Simulation summary

According to DFT-LDA, an ordered Mg₀.₅Hg₀.₅Se(010) slab [Cm] (8.6 Å film) (remark: doubtful: it includes the strain energy of another functional's geometry) has a surface energy γ of 0.5 J m⁻².

At the PBEsol+D3(BJ) level, In₂Al₂GaP₄As [Imm2] shows a computed band-gap energy of 1.3 eV.